DFT results

PbZnTe2 (P-4m2) by PBE+D3 → formation enthalpy -0.2 eV per atom